Simulation summary

Formula & Space group & System & Method & Mean atomic volume [Å3/atom] \\
\hline
Cs2Ag2TiSe4 & C222 & - & r²SCAN+rVV10 & 30.1 \\
monoclinic AuCu$_2$ & C2/m & - & HSE12s & 14.1 \\
tetragonal Li$_2$YGaTe$_4$ & I$\bar{4}$ & - & SCAN+rVV10 & 33.2 \\
rhombohedral Sn$_2$AsSe & R$\bar{3}$m & - & LDA & 24.0 \\
SrPd2In & P63/mmc & - & LDA & 21.7 \\
rhombohedral ZrCoSi$_2$ & R$\bar{3}$m & - & LDA & 14.0 \\
monoclinic ordered V$_5$In$_{0.5}$Ga$_{0.5}$ & C2/m & - & optB88-vdW & 14.2 \\
tetragonal HfNbO₄ & I4̄m2, No. 119 & - & AM05 & 13.4 \\
cubic ScNi$_4$Cu & F$\bar{4}$3m & - & PBEsol & 12.1 \\
rhombohedral Mg$_2$Pb$_3$S$_5$ & R$\bar{3}$m & uniaxial strain ∥ [1$\bar{1}$00]: +2% & r²SCAN+rVV10 & 22.8 \\
monoclinic Nb$_2$Re$_3$ & C2/m & - & mBEEF & 15.4 \\
Rb4ZnP2 & R-3m & - & PBEsol & 37.1 \\